With LDA (VWN), we obtain for the (001) surface of MnCu5 (space group P2/m) (12.7 Å film) a mean density of states in a window of roughly ±0.2 eV centred on E$_{F}$ of 0.477 states/eV per atom, a spin polarization near the Fermi level of -27.16 % and a largest local spin magnetic moment μ$_{spin}$ of 3.284 μB.

Calculations on the Ni$_{2}$GaAs(010) surface (space group #26) (thickness t = 11.4 Å) with DFT-PBEsol yield a mean density of states in a window of roughly ±0.2 eV centred on E$_{F}$ of 0.380 states/eV per atom.

With PW91, we obtain for the TaNb$_{2}$Ru$_{9}$(0001) surface (space group #164) (thickness t = 13.3 Å) a mean density of states in a window of roughly ±0.2 eV centred on E$_{F}$ of 1.026 states/eV per atom.

With DFT (LDA), we obtain for MoSi2-type Ti$_{2}$Pd a mean density of states in a window of roughly ±0.2 eV centred on E$_{F}$ of 0.668 states/eV per atom and a Fermi velocity averaged over the Fermi surface of 3.997 10⁵ m/s.